Calculated properties

Crystal, Symmetry, Functional, Cell volume per atom [A^3/atom]
ordered AlP0.4As0.4Sb0.2, I-4m2, PET-OMAD-S (machine-learned potential), 23.0